Computed values

When tetragonal (P42/nmc) ZrO2 with Er on 6.25% of the cation sites and compensating vacancies on 1.56% of the O sites (clamped to the polar phase's (111) plane at +2% biaxial strain, in its own lowest orientation, one quasi-random Zr30Er2O63 cell) is calculated with HSE06 on r2SCAN+rVV10 geometries (remark: the same calculation in r2SCAN+rVV10 missed its lab check; the tetragonal cell is distorted, and is tetragonal only on average), the relative energy (polar Pca2_1 film = 0) is -7.0 meV per formula unit. When (La, Ta)-codoped t-ZrO₂ (P42/nmc) with dopants on 6.25% and 6.25% of cation sites, respectively (polar-phase (001) in-plane lattice, ε_∥ = -2%, this phase in its lowest-energy epitaxial orientation, single quasirandom Zr₂₈La₂Ta₂O₆₄ supercell) is calculated with HSE06 on r2SCAN+rVV10 geometries (remark: the same calculation in r2SCAN+rVV10 missed its lab check), the relative energy (polar Pca2_1 film = 0) is -1.0 meV per formula unit.